Simulation summary

Calculations on Nb2O2(Se2O5)(SeO3)2 (Pc) with r2SCAN yield an electron mass (at 3° from c) of 0.78 m_e, an electron mass (along b) of 5.5 m_e and an electron mass (at 3° from the normal to the bc plane) of 6.8 m_e.

Calculations on Lu2O6S (#15) with r2SCAN yield an electron mass (along b) of 0.69 m_e, an electron mass (at 2° from c) of 0.93 m_e and an electron mass (at 2° from the normal to the bc plane) of 2.7 m_e.

Calculations on BaTaNbS6 (P3) with r²SCAN+rVV10 yield an electron mass (in the ab plane) of 1.3 m_e and an electron mass (along c) of 1.8 m_e.

With r²SCAN+rVV10, we obtain for BiCaLi (#62) an electron mass (along b) of 0.34 m_e, an electron mass (along c) of 0.51 m_e and an electron mass (along a) of 1.1 m_e.

Calculations on WK3N3 (#63) with r2SCAN yield an electron mass (along c) of 0.22 m_e, an electron mass (along a) of 2.3 m_e and an electron mass (along b) of 2.5 m_e.

With r2SCAN, we obtain for Al4Y4O11 (#1) an electron mass (at 36° from the normal to the ac plane) of 1.4 m_e, an electron mass (at 29° from the normal to the bc plane) of 2.5 m_e and an electron mass (at 42° from c) of 4.1 m_e.

Calculations on NpK2Br6 (#162) with r²SCAN+rVV10 yield an electron mass (in the ab plane) of 21 m_e and an electron mass (along c) of 20 m_e.

Calculations on Rb2SnS3 (C2/m) with r²SCAN+rVV10 yield an electron mass (along b) of 0.44 m_e, an electron mass (at 9° from [10−1]) of 0.48 m_e and an electron mass (at 15° from [101]) of 0.65 m_e.

Calculations on MnCsH3 (#194) with r2SCAN yield an electron mass (in the ab plane) of 1.4 m_e and an electron mass (along c) of 0.62 m_e.

Calculations on ordered Sr0.5Ca2.5P2 (#12) with r²SCAN+rVV10 yield an electron mass (at 12° from a) of 0.59 m_e, an electron mass (along b) of 0.72 m_e and an electron mass (at 12° from the normal to the ab plane) of 1.1 m_e.

Calculations on MgPbCaO4 (#74) with r2SCAN yield an electron mass (along b) of 0.32 m_e, an electron mass (along c) of 0.36 m_e and an electron mass (along a) of 0.48 m_e.

With r²SCAN+rVV10, we obtain for SnTl2LiBr5 (#36) an electron mass (along a) of 0.28 m_e, an electron mass (along c) of 0.65 m_e and an electron mass (along b) of 0.94 m_e.